Simulation summary

compound  space group  case  method  remark  result
TiCo4Ga  F-43m  on the lattice of LuCo4Ga  DFT (LDA)  -  density of states within about 0.2 eV of the Fermi energy 1.421 states/eV per atom; degree of spin polarisation around E$_F$ -36.77 %; max. atomic spin moment m$_s$ 0.416 μB
tetragonal Co$_3$AsTe$_4$  I$\bar{4}$2m  -  DFT (PBEsol)  -  density of states within about 0.2 eV of the Fermi energy 0.932 states/eV per atom; degree of spin polarisation around E$_F$ -4.20 %; max. atomic spin moment m$_s$ 0.563 μB
tetragonal Zr$_2$TiAu  P4/mmm  biaxial ε$_∥$ = +0.8%, (100) plane  MS2  -  density of states within about 0.2 eV of the Fermi energy 0.884 states/eV per atom
MoNbV4  F-43m  -  DFT (PBEsol)  doubtful: the average over energy may be far from the value at the Fermi level itself, and can even change the other way  density of states within about 0.2 eV of the Fermi energy 0.603 states/eV per atom
tetragonal CaNiRuSi$_2$  I$\bar{4}$m2  fixed CaPdRuSi$_2$ cell  WC  -  density of states within about 0.2 eV of the Fermi energy 0.506 states/eV per atom
hexagonal Y$_3$AuAl$_3$Ge$_2$  P$\bar{6}$2m  -  r2SCAN+SOC  -  density of states within about 0.2 eV of the Fermi energy 0.444 states/eV per atom
tetragonal Pt$_2$RhCu$_3$  P4/mmm  -  DFT (LDA)  -  density of states within about 0.2 eV of the Fermi energy 1.351 states/eV per atom; max. atomic spin moment m$_s$ 0.000 μB
tetragonal ordered Si$_{1.5}$Ge$_{0.5}$C  I$\bar{4}$m2  biaxial ε$_∥$ = -3%, (100) plane  GFN1-xTB (tight binding)  -  density of states within about 0.2 eV of the Fermi energy 0.106 states/eV per atom